{"compound": "YNbO4", "space_group": "P-4m2", "method": "SevenNet-l3i5 (machine-learned potential)", "remark": "without LO-TO splitting", "maximum zone-center phonon frequency (no LO-TO splitting) [1/cm]": 635, "experimental value": "YNbO4 (M fergusonite (monoclinic), C2/c): highest zone-centre phonon = 832 cm⁻¹ (Raman-active modes only, Raman spectroscopy)"}